Simulation summary

r2SCAN-D4/SMD//B3LYP-D4 with 12 explicit outer waters predicts that the formation of neutral [YF₂(OH)(H₂O)₅] and H⁺ from the [YF₂(H₂O)₆]⁺ cation in water (remark: the same calculation in ωB97M-V/SMD missed its lab check; the method's mean absolute error on like measurements is 2.6 log units) has an acid dissociation exponent at 25 °C of 7.1.

ωB97M-V//ωB97X-D3(BJ) predicts that neutral loss of SiH₃ on electron ionization of gaseous Ir(SiH₃)(CO)₂ (products: Ir(CO)₂⁺ + SiH₃ + 2 e⁻) (remark: not checked against measurements; a ground state's spin is unsure) has a thermodynamic threshold energy at 0 K of 11.18 eV.

RPBE//r2SCAN+rVV10 predicts that silicon (111), monolayer hydrogen-terminated (one H per top Si atom), after 7.8 H per nm² are replaced by chlorine (1.15 nm² cell) (remark: r2SCAN+rVV10 missed its lab check on level shifts) has a vacuum-level shift ΔE_vac from the unmodified surface, with the slab-interior potential as reference of 1.02 eV.

rev-vdW-DF2 predicts that solid Ir(hfac)(C2H4)2 (molecular crystal, space group Pnma, 4 formula units per primitive cell, hypothetical packing copied from the Rh analogue) has a mean Ir–O bond distance of 2.066 Å, a mean Ir–C bond distance of 2.124 Å, a shortest C···H contact between neighbouring molecules of 2.76 Å, a shortest F···H contact between neighbouring molecules of 2.47 Å, a shortest H···H contact between neighboring molecules of 2.30 Å and a shortest Ir···Ir contact between neighboring molecules of 4.00 Å.

RPBE//rev-vdW-DF2 gives the reaction MoO₂Br₂* + H* → MoO₂Br* + HBr* on the Mo(111) surface (remark: this method puts whole depositions too far uphill) a surface reaction energy ΔE, each adsorbate in its own cell of 1.67 eV.

LAK on r2SCAN geometries gives a Ga atom (neighbours O at 1.85, 1.86 and 1.87 Å; H at 1.67 Å; nearest metal Zn at 3.08 Å; 1.67 Å from the defect) at an O vacancy holding one H (charge -1; as H on metal; the missing O was bonded to 2 Ga and 1 Zn; nearest metals Zn at 1.7 Å, Ga at 1.8 Å, Ga at 2.6 Å, Zn at 2.9 Å and In at 3.2 Å) in amorphous In-Ga-Zn oxide (In:Ga:Zn = 2:1:2) (remark: such values missed their lab check; a learned potential made the glass; it may ionize in a larger cell; metals trap two of the electrons, and in HSE06 such forms are almost never as stable as charge +1; includes a lasting rearrangement of the glass) a C_Q(⁷¹Ga) of 26.0 MHz and a η (EFG) of 0.57.

optB88-vdW//rev-vdW-DF2 predicts that Ta((CH3)3CNH)(NH3) adsorbed on N-terminated ε-TaN(10-11) (remark: the same calculation in rev-vdW-DF2 missed its lab check) has a formation energy relative to Ta(s), CH₄(g), NH₃(g) and H₂(g) of 0.24 eV.

r²SCAN predicts that the Be–vacancy pair moving on the Ga sublattice in β-Ga₂O₃ [C2/m, No. 12] (path: the lowest for long-range travel along one line, charge -4) (remark: the pair may not be bound; a rival form or path lies close; not checked against measurements) has a pressure derivative of the migration barrier, dE_m/dP of 1.5 Å^3, a strain derivative of the migration barrier for biaxial strain in the (001) plane (tensile positive) of 63 meV/% and a slope of the hopping barrier versus tensile strain for uniaxial loading along [100] of 54 meV/%.